{"compound": "amorphous InGaZnO4 (cooled at 270 K/ps)", "system": "O atom (bonded to 1 Ga and 2 Zn; to 2 Ga and 2 Zn without the defect; 3.25 Å from the defect) at an O vacancy (charge 0; the missing O was bonded to 1 In, 1 Ga and 1 Zn; nearest metals Zn at 1.3 Å, Ga at 2.0 Å, In at 2.4 Å, Ga at 3.2 Å and Ga at 3.5 Å)", "method": "HSE06 on r2SCAN geometries", "remark": "such values missed their lab check; a learned potential made the glass", "¹⁷O QCC (C_Q) [MHz]": 5.07}